NaZrO(PO4) (space group C2/c) / r2SCAN+rVV10 / formation energy -2.97 eV per atom
Ta4CN3 (space group R3m) / r2SCAN / formation energy -1.08 eV per atom
NiCr2O7 (space group P21) / PBE / formation energy -1.54 eV per atom
NbTeI3 (space group P2/c) / r2SCAN+rVV10 / formation energy -0.55 eV per atom
AlTaP2N6 (space group C2/c) / r2SCAN / formation energy -0.89 eV per atom
Ni3Te2 (space group P21/m) / r2SCAN / formation energy -0.15 eV per atom
NaCuTe (space group F-43m) / r2SCAN+rVV10 / formation energy -0.50 eV per atom
ZnNb2S4 (space group Fd-3m), no spin / r2SCAN+rVV10 / formation energy -1.04 eV per atom
C5H4OS2 (space group P-1) / r2SCAN+D4 / formation energy -0.06 eV per atom
MgPd2Cd (space group P4/mmm) / r2SCAN / formation energy -0.59 eV per atom
Na2Li3AuS3 (space group Aem2) / r2SCAN / formation energy -1.20 eV per atom
ZrB2 (space group Cmmm), no spin / PBE / formation energy -0.96 eV per atom [measured: ZrB2 (P6/mmm): formation enthalpy = -324 kJ/mol (298 K)]